DFT results

compound  symmetry  case  method  remark  result
CdHgSSe  Ima2  +1% (001) biaxial strain  B3LYP  -  calculated minimum direct energy gap 1.115 eV
La6In2AlGe  F222  -  GGA-PBEsol  without LO-TO splitting  highest optical phonon frequency at Γ 243 cm-1
In4NPAs2  P3m1  pressurized to 2 GPa  r²SCAN  -  ΔV/V0 -2.697 %
alpha-Bi2SeO5  Aem2  +5.4% shear, axes [001] and [100]  HSE06+D3(BJ)  -  calculated electronic band gap 4.1 eV
Hf4SnS5Se5  P3m1  -  rVV10  -  volume per atom 24 Å3/atom
Sc2RePt3Si4  P-4m2  -  LDA  -  average DOS within approximately ±0.2 eV of the Fermi level 0.437 states/eV per atom
C10H6Ga2F4N4  C2/m  -  HSE06+BSE  -  binding energy E_bind of the lowest momentum-direct exciton 1.504 eV; lowest bright exciton energy 3.582 eV; index of refraction at 589 nm (excitons included) 1.762
Ca2CoNi3  C2/m  [010] axis strained uniaxially by +2.4%  GGA-PBEsol  -  magnetization M 0.0 μB per atom
GaAlBi2  Pmm2  -  BEEF-vdW  -  E_f 0.1 eV atom⁻¹
GeSi5C6  P-4m2  -  r²SCAN  -  c33 400.2 GPa; c44 250.2 GPa; Poisson's ratio (Hill) 0.158; empirically predicted hardness HV 29.60 GPa; polycrystalline longitudinal sound velocity 11.38 km s⁻¹; polycrystalline transverse sound velocity 7.251 km s⁻¹
CH8N4O4Te  P-1  -2% (100) biaxial strain  RS-DDH  -  calculated minimum direct energy gap 6.246 eV
Mo5Ni4  I4/mmm  -2% uniaxial strain along [110]  r²SCAN  -  lattice parameter a 8.144 Å; lattice parameter c 3.602 Å; crystallographic density Dx 9.936 g cm⁻³; average nearest-neighbour interatomic distance 2.568 Å; shortest bond length from Ni to its first coordination sphere 2.560 Å; distance from nickel to the furthest atom in its first coordination sphere 2.747 Å